First-principles data

| Compound | Case | Method | net dipole moment [D] |
|---|---|---|---|
| gaseous AlFCl2 | name: dichlorofluoroaluminium | ωB97M-V without VV10//ωB97X-D3(BJ) | 0.48 |